First-principles data

[DFT-LDA] MgK2Cl2I2 (I4/mmm): lowest optical phonon at the zone centre (negative if imaginary) = 43.09 cm⁻¹, mean electronic relative permittivity = 3.368, onset of strong absorption (10 per μm) = 4.955 eV, reflectance at 589 nm = 11.30 %, refractive index at 589 nm = 2.013, extinction coefficient at 589 nm = 0.000
[WC] AlNiWTa (F-43m): density of states within about 0.2 eV of the Fermi level = 0.720 states/eV per atom, mean Fermi velocity = 2.031 10⁵ m/s